Calculated properties

formula  symmetry  system  theory  result
monoclinic InAlS3  Cm  atomically thin sheet, 3 layers  revPBE+D3(BJ)  computed bandgap 1.1 eV
monoclinic ZnGeO2  Pm  -  DFT (PBEsol)  ΔH_f -1.2 eV per atom